First-principles data

the electrode reaction [VOCl2(H2O)3](aq) + e⁻ → [VCl2(OH)2(H2O)2]⁻(aq) was studied in r2SCAN-D4/SMD//B3LYP-D4 with no outer waters and a literature proton hydration energy (remark: the same calculation in ωB97M-V/SMD missed its lab check; the method's mean absolute error on like measurements is 0.26 V), where its standard reduction potential vs. SHE equals -0.38 V.
Within ωB97M-V/SMD//B3LYP-D4 with 12 explicit outer waters plus a DLPNO-CCSD(T) correction found without them, the aqueous half-reaction [SbOF3(OH)2]²⁻ + 2 H⁺ + 2 e⁻ → [SbF3(OH)2]²⁻ + H2O (remark: the method's mean absolute error on like measurements is 0.08 V; a structure keeps a stray imaginary mode) is found to have a standard reduction potential vs. SHE of 0.46 V.